Calculated properties

compound & space group & functional & volume per atom [Å^3/atom] \\
\hline
Pd2RuIrGe2 & P-6m2 & PBEsol & 14.3 \\